zinc(II) selenide (ZnSe), Ge at the Zn position (Ge_Zn), spin state with total moment 0 μB for defect charge +2 and 1 μB for defect charge +1; DD-r2SCAN (remark: such values missed their lab check); Franck–Condon energy EFC in final charge state +2, from the ground-state geometry of initial charge state +1: 0.58 eV; Huang–Rhys factor on the q = +2 potential energy surface, starting from the q = +1 structure: 26; energy of the effective phonon mode at charge +2, 1D configuration coordinate for the +2/+1 transition: 22 meV; Franck–Condon energy EFC in final charge state +1, from the ground-state geometry of initial charge state +2: 0.62 eV; Huang–Rhys factor on the q = +1 potential energy surface, starting from the q = +2 structure: 30; energy of the effective phonon mode at charge +1, 1D configuration coordinate for the +2/+1 transition: 20 meV
monoclinic HfO2 (space group P21/c), C on O's site next to La on Hf's site, on the O site with 3 Hf neighbours at a mean 2.08 Å, net spin 1 μB at charge +2 and 2 μB at charge +1, in a metastable form at charge +2; hybrid DFT (HSE06) (remark: it has rearranged away from the named sites; one charge is never the lowest (negative U); such values missed their lab check); Franck–Condon energy EFC in final charge state +2, from the ground-state geometry of initial charge state +1: 1.35 eV; Huang–Rhys factor on the q = +2 potential energy surface, starting from the q = +1 structure: 38; energy of the effective phonon mode at charge +2, 1D configuration coordinate for the +2/+1 transition: 31 meV; Franck–Condon energy EFC in final charge state +1, from the ground-state geometry of initial charge state +2: 1.51 eV; Huang–Rhys factor on the q = +1 potential energy surface, starting from the q = +2 structure: 42; energy of the effective phonon mode at charge +1, 1D configuration coordinate for the +2/+1 transition: 32 meV
zinc-blende GeSi (space group F-43m), Pd on Si's site; r2SCAN with HSE06 band edges (remark: unreliable, as a larger cell changes the relaxation energy greatly); lattice relaxation energy for hole capture by the -1 charge state: 0.16 eV
4H-carborundum (space group P63mc, hexagonal), vacancy-F pair (V_Si–F_i), Si(k) site, total magnetization 2 μ_B (q = -1) and 1 μ_B (q = -2); hybrid DFT (HSE06) (remark: the spin is unsure; such values missed their lab check); Franck–Condon energy EFC in final charge state -1, from the ground-state geometry of initial charge state -2: 0.35 eV; Huang–Rhys factor on the q = -1 potential energy surface, starting from the q = -2 structure: 8.0; energy of the effective phonon mode at charge -1, 1D configuration coordinate for the -1/-2 transition: 36 meV; Franck–Condon energy EFC in final charge state -2, from the ground-state geometry of initial charge state -1: 0.41 eV; Huang–Rhys factor on the q = -2 potential energy surface, starting from the q = -1 structure: 7.5; energy of the effective phonon mode at charge -2, 1D configuration coordinate for the -1/-2 transition: 48 meV
aluminium nitride (AlN), Zn-H pair (Zn_Al–H_i), μ_tot(q = 0) = 0 μB, μ_tot(q = -1) = 1 μB, q = 0 in a metastable atomic configuration; HISS (remark: one charge is never the lowest (negative U); from an extrapolated curve; such values missed their lab check); Franck–Condon energy EFC in final charge state -1, from the ground-state geometry of initial charge state 0: 5.48 eV
alpha-aluminium oxide (space group R-3c, rhombohedral), Hg at the Al position (Hg_Al), spin state with total moment 1 μB for defect charge 0 and 0 μB for defect charge -1; DFT (r2SCAN) (remark: such values missed their lab check); Franck–Condon energy EFC in final charge state 0, from the ground-state geometry of initial charge state -1: 0.91 eV; Huang–Rhys factor on the q = 0 potential energy surface, starting from the q = -1 structure: 30; energy of the effective phonon mode at charge 0, 1D configuration coordinate for the 0/-1 transition: 20 meV; Franck–Condon energy EFC in final charge state -1, from the ground-state geometry of initial charge state 0: 1.10 eV; Huang–Rhys factor on the q = -1 potential energy surface, starting from the q = 0 structure: 39; energy of the effective phonon mode at charge -1, 1D configuration coordinate for the 0/-1 transition: 20 meV
rhombohedral perovskite lanthanum aluminum oxide, Mn at the Al position (Mn_Al), spin state with total moment 4 μB for defect charge 0 and 5 μB for defect charge -1; HISS (remark: such values missed their lab check); Franck–Condon energy EFC in final charge state 0, from the ground-state geometry of initial charge state -1: 1.53 eV; Huang–Rhys factor on the q = 0 potential energy surface, starting from the q = -1 structure: 37; energy of the effective phonon mode at charge 0, 1D configuration coordinate for the 0/-1 transition: 37 meV; Franck–Condon energy EFC in final charge state -1, from the ground-state geometry of initial charge state 0: 1.63 eV; Huang–Rhys factor on the q = -1 potential energy surface, starting from the q = 0 structure: 40; energy of the effective phonon mode at charge -1, 1D configuration coordinate for the 0/-1 transition: 36 meV
carbon (C) (space group Fd-3m, cubic), substitutional Li (Li_C), spin state with total moment 2 μB for defect charge +1 and 3 μB for defect charge 0; DFT (r2SCAN) (remark: the spin is unsure; such values missed their lab check); Franck–Condon energy EFC in final charge state +1, from the ground-state geometry of initial charge state 0: 0.22 eV; Huang–Rhys factor on the q = +1 potential energy surface, starting from the q = 0 structure: 5.8; energy of the effective phonon mode at charge +1, 1D configuration coordinate for the +1/0 transition: 39 meV; Franck–Condon energy EFC in final charge state 0, from the ground-state geometry of initial charge state +1: 0.37 eV; Huang–Rhys factor on the q = 0 potential energy surface, starting from the q = +1 structure: 6.8; energy of the effective phonon mode at charge 0, 1D configuration coordinate for the +1/0 transition: 54 meV
monoclinic zirconium oxide, Ir at the Zr position (Ir_Zr), spin state with total moment 0 μB for defect charge -1 and 1 μB for defect charge -2; DD-r2SCAN (remark: a lower electronic state was found; one charge is never the lowest (negative U); such values missed their lab check); Franck–Condon energy EFC in final charge state -1, from the ground-state geometry of initial charge state -2: 3.20 eV
elemental silicon (Si), Zn-C pair (Zn_Si–C_i), spin state with total moment 1 μB for defect charge +1 and 0 μB for defect charge 0; DFT (r2SCAN) (remark: it has rearranged away from the named sites; the same atoms are lower as another defect; such values missed their lab check); Franck–Condon energy EFC in final charge state +1, from the ground-state geometry of initial charge state 0: 0.22 eV; Huang–Rhys factor on the q = +1 potential energy surface, starting from the q = 0 structure: 20; energy of the effective phonon mode at charge +1, 1D configuration coordinate for the +1/0 transition: 11 meV; Franck–Condon energy EFC in final charge state 0, from the ground-state geometry of initial charge state +1: 0.25 eV; Huang–Rhys factor on the q = 0 potential energy surface, starting from the q = +1 structure: 22; energy of the effective phonon mode at charge 0, 1D configuration coordinate for the +1/0 transition: 11 meV
alpha-quartz silicon dioxide, C-P pair (C_O–P_Si), spin state with total moment 0 μB for defect charge +3 and 1 μB for defect charge +2; HISS (remark: one charge is never the lowest (negative U); the pair isn't bound at some charges; an unsure charge correction; such values missed their lab check); Franck–Condon energy EFC in final charge state +3, from the ground-state geometry of initial charge state +2: 1.98 eV; Franck–Condon energy EFC in final charge state +2, from the ground-state geometry of initial charge state +3: 2.98 eV
gallium(III) phosphide (GaP), Pd at the Ga position (Pd_Ga), spin state with total moment 2 μB for defect charge +1 and 3 μB for defect charge 0; DFT (r2SCAN) (remark: the spin is unsure; such values missed their lab check); Franck–Condon energy EFC in final charge state +1, from the ground-state geometry of initial charge state 0: 0.07 eV; Huang–Rhys factor on the q = +1 potential energy surface, starting from the q = 0 structure: 3.3; energy of the effective phonon mode at charge +1, 1D configuration coordinate for the +1/0 transition: 16 meV; Franck–Condon energy EFC in final charge state 0, from the ground-state geometry of initial charge state +1: 0.08 eV; Huang–Rhys factor on the q = 0 potential energy surface, starting from the q = +1 structure: 3.6; energy of the effective phonon mode at charge 0, 1D configuration coordinate for the +1/0 transition: 18 meV
β-trisilicon tetranitride (space group P63/m, hexagonal), Ta at an interstitial site (Ta_i), spin state with total moment 2 μB for defect charge +3 and 3 μB for defect charge +2; DD-r2SCAN (remark: such values missed their lab check); Franck–Condon energy EFC in final charge state +3, from the ground-state geometry of initial charge state +2: 0.49 eV; Huang–Rhys factor on the q = +3 potential energy surface, starting from the q = +2 structure: 5.2; energy of the effective phonon mode at charge +3, 1D configuration coordinate for the +3/+2 transition: 78 meV; Franck–Condon energy EFC in final charge state +2, from the ground-state geometry of initial charge state +3: 0.48 eV; Huang–Rhys factor on the q = +2 potential energy surface, starting from the q = +3 structure: 5.2; energy of the effective phonon mode at charge +2, 1D configuration coordinate for the +3/+2 transition: 77 meV
ZnTe (space group F-43m), Fe on Zn's site, net spin 4 μB at charge 0 and 3 μB at charge -1; HISS (remark: such values missed their lab check); Franck–Condon energy EFC in final charge state 0, from the ground-state geometry of initial charge state -1: 0.14 eV; Huang–Rhys factor on the q = 0 potential energy surface, starting from the q = -1 structure: 8.0; energy of the effective phonon mode at charge 0, 1D configuration coordinate for the 0/-1 transition: 16 meV; Franck–Condon energy EFC in final charge state -1, from the ground-state geometry of initial charge state 0: 0.14 eV; Huang–Rhys factor on the q = -1 potential energy surface, starting from the q = 0 structure: 8.1; energy of the effective phonon mode at charge -1, 1D configuration coordinate for the 0/-1 transition: 16 meV
gallium(III) arsenide (GaAs), B-vacancy pair (B_Ga–V_As), μ_tot(q = 0) = 1 μB, μ_tot(q = -1) = 0 μB, q = 0 in a metastable atomic configuration; hybrid DFT (HSE06) (remark: the same atoms are lower as another defect; a lower electronic state was found; the pair isn't bound at some charges; such values missed their lab check); Franck–Condon energy EFC in final charge state 0, from the ground-state geometry of initial charge state -1: 0.36 eV; Franck–Condon energy EFC in final charge state -1, from the ground-state geometry of initial charge state 0: 0.48 eV
ordered Hf0.5Zr0.5O2 (space group Pc, monoclinic), oxygen–zirconium divacancy (V_O–V_Zr), on the O sublattice with 1 Hf and 2 Zr neighbours, average bond length 2.11 Å, total magnetization 1 μB for q = -1 and 0 μB for q = -2; DD-r2SCAN (remark: one charge is never the lowest (negative U); such values missed their lab check); Franck–Condon energy EFC in final charge state -1, from the ground-state geometry of initial charge state -2: 1.33 eV; Huang–Rhys factor on the q = -1 potential energy surface, starting from the q = -2 structure: 40; energy of the effective phonon mode at charge -1, 1D configuration coordinate for the -1/-2 transition: 29 meV; Franck–Condon energy EFC in final charge state -2, from the ground-state geometry of initial charge state -1: 1.57 eV; Huang–Rhys factor on the q = -2 potential energy surface, starting from the q = -1 structure: 46; energy of the effective phonon mode at charge -2, 1D configuration coordinate for the -1/-2 transition: 30 meV